Computed values

Q: What does PBEsol ΔSCF on r2SCAN+rVV10 geometries give for a surface Ta atom (bonded to 3 N, and to Cl and Hf of the adsorbate; 0.1 Å above the adsorbate-free surface's top heavy atom) beside reacted HfCl4 (split into Cl2Hf (on Ta) and 2 × Cl (on Ta)) on bare θ-TaN(0001), ending in Ta (adsorbate coverage of 1.12 per nm²) (remark: its lab check passed, but had no case like this; the surface is metastable, as it has a lower form; other products may be lower)?
A: The tantalum 4f7/2 core-electron binding energy shift (ΔCEBE) from the same level in the substrate is -0.46 eV.